Simulation summary

We ran vdW-DF-cx on tetragonal ordered Ta0.5Nb2.5In [I4/mmm] (remark: doubtful: it includes the strain energy of another functional's geometry) and found that its excess enthalpy over a mechanical mixture of P4/mmm Ta3In and P4/mmm Nb3In is -6.814 meV per atom.